Simulation summary

We ran DFT (PBEsol) on the (100) surface of Ca3Y (space group P4/nmm) (9.4 Å film) and found that its surface energy is 0.7 J/m².
When Cd₄HgSeTe₄ (space group No. 1) is calculated with SCAN (remark: doubtful: it includes the strain energy of another functional's geometry), the energy of formation is -0.4 eV per atom.
When a vanadium-for-Nb substitution in YNbN₂ (yttrium niobium nitride) (space group No. 194) (1 of 8 replaced) is calculated with MVS (remark: doubtful: the average over energy may be far from the value at the Fermi level itself, and can even change the other way), the density of states within about 0.4 eV of the Fermi level is 0.039 states/eV per atom.
When Ba₂CuAsO (space group No. 11) is calculated with SOGGA11, the computed band gap is 0.7 eV.
We ran DFT (PBEsol) on a Ni-for-Ru substitution (Ni_Ru) in TaMoRu₃Pt₃ intermetallic (space group No. 187) (1 of 9 replaced) and found that its substitution energy is 0.0 eV.
When the (010) surface of Ru₅Rh intermetallic (space group No. 8) (d_slab = 6.7 Å) is calculated with HSE06 hybrid DFT, the computed band gap is 0.0 eV.
We ran vdW-DF3-opt1 on the (10-10) surface of Ru3Ir (space group P63/mmc) (9.3 Å film) (remark: doubtful) and found that its density of states within about 0.2 eV of the Fermi level is 1.405 states/eV per atom.
When the (100) surface of BaMoFeP₂ (barium molybdenum iron phosphide) (space group No. 119) (d_slab = 7.7 Å) is calculated with r2SCAN meta-GGA, the net moment is 0.5 μB per atom.
We ran HSE06 hybrid DFT on a neutral Al-on-P antisite defect (Al_P) (site 2 of 3) in Ga₅Al₃P₃As₅ (space group No. 156) (48 atoms/cell) (remark: doubtful: the moment doesn't fit the electron count, so bands are partly filled on this k-mesh) and found that its computed widest gap near the Fermi level is 0.600 eV, its computed gap between filled and empty levels is 0.000 eV, its net spin moment of the cell is 1 μB and its largest spin moment on one atom is 0.101 μB.
We ran r2SCAN+rVV10 on the (112̄0) surface of Al₄PAs₃ (space group No. 156) (d_slab = 4.0 Å) and found that its ionization potential is 6.0 eV.
When the (001) surface of beta-OsP4 (space group P-1) (18.7 Å film) is calculated with HISS (remark: doubtful: it includes the strain energy of another functional's geometry), the surface energy is 1.9 J/m².
We ran evGW@r2SCAN on β-cristobalite SiO₂ (space group No. 122) and found that its computed widest gap near the Fermi level is 9.884 eV and its computed gap between filled and empty levels is 9.884 eV. Experiment gives SiO2 (phase not stated) a band gap of 8.8 eV.
We ran r2SCAN+SOC on a Zr-for-Hf substitution (Zr_Hf) in Ti₂HfCN₂ (space group No. 164) (dopant: Zr, 12.5%) and found that its density of states within about 0.4 eV of the Fermi level is 0.329 states/eV per atom.
We ran r2SCAN meta-GGA on the (110) surface of ScZr₅Ru₄ intermetallic (space group No. 123) (d_slab = 9.2 Å) and found that its density of states within about 0.2 eV of the Fermi level is 0.839 states/eV per atom.
We ran r2SCAN+SOC on In₃Ga₃N₄As₂ (space group No. 8) and found that its density of states within about 0.4 eV of the Fermi level is 0.067 states/eV per atom.
When the (110) surface of Hf₂AgCu intermetallic (space group No. 99) (d_slab = 9.4 Å) is calculated with GAM (remark: doubtful: it includes the strain energy of another functional's geometry), the surface energy is 1.9 J/m².
When the (010) surface of ScTi2N3 (space group Immm) (8.6 Å film) is calculated with DFT (PBEsol), the density of states within about 0.2 eV of the Fermi level is 0.328 states/eV per atom.
When Ga substituting for In in Ni3Au2In2 (space group R-3m) (25% Ga) is calculated with r2SCAN meta-GGA, the density of states within about 0.4 eV of the Fermi level is 0.557 states/eV per atom.
We ran DFT-LDA on V substituting for Pt in fluorite-type PtSn2 (space group Fm-3m) (1 in 8) and found that its density of states within about 0.4 eV of the Fermi level is 0.405 states/eV per atom, its spin polarisation near the Fermi level is 7.61 %, its net spin moment of the cell is 1.836 μB and its largest spin moment on one atom is 1.383 μB.
We ran r2SCAN meta-GGA on neutral interstitial Sn (Snᵢ) in MgZr₆Sn intermetallic (space group No. 187) (24 atoms/cell) and found that its density of states within about 0.4 eV of the Fermi level is 0.951 states/eV per atom.
We ran vdW-DF3-opt2 on a Ta-for-Nb substitution (Ta_Nb) in NbSn₅ intermetallic (space group No. 51) (1 of 4 replaced) (remark: doubtful: it includes the strain energy of another functional's geometry) and found that its substitution energy is 0.5 eV.
We ran r2SCAN meta-GGA on the (001) surface of Al₂GeO₅ (space group No. 63) (d_slab = 4.7 Å) and found that its surface energy is 1.9 J/m².
When CeY₂Cd₉ intermetallic (space group No. 71) is calculated with DFT (PBEsol), the energy of formation is -0.3 eV per atom.
When La2Ir4CuAs3 (space group P-4m2) is calculated with HSE06 hybrid DFT, the density of states within about 0.4 eV of the Fermi level is 0.258 states/eV per atom.
We ran PET-MAD-S 1.6 (machine-learned potential) on LaAu₂Zn₂ intermetallic (space group No. 139) and found that its volume is 21 Å³ per atom.
We ran r2SCAN+D3(BJ)-ATM on the (110) surface of V₅Mo₄ intermetallic (space group No. 139) (d_slab = 12.9 Å) and found that its density of states within about 0.2 eV of the Fermi level is 0.901 states/eV per atom.
We ran DFT-LDA on a Be-for-Ni substitution (Be_Ni) (14-fold site) in Ni₂Ge (nickel germanide) (space group No. 194) (1 of 24 replaced) and found that its density of states within about 0.4 eV of the Fermi level is 0.538 states/eV per atom.
We ran DFT (PBEsol) on MgScPt intermetallic (space group No. 62) and found that its density of states within about 0.4 eV of the Fermi level is 0.625 states/eV per atom.
We ran r2SCAN meta-GGA on the (100) surface of TiCu₂ intermetallic (space group No. 63) (d_slab = 11.8 Å) and found that its surface energy is 2.3 J/m².
We ran r2SCAN+SOC on LaPd6Cu6 (space group C2/m) and found that its density of states within about 0.4 eV of the Fermi level is 0.311 states/eV per atom.
When the (110) surface of Fe2AlSi (space group P4/mmm) (11.8 Å film) is calculated with DFT-LDA, the work function is 4.9 eV.
We ran HSE03 on the (001) surface of NaMoF₆ (sodium molybdenum fluoride) (space group No. 225) (d_slab = 8.4 Å) (remark: doubtful: this k-mesh is coarse for a metal) and found that its electron affinity is 5.2 eV.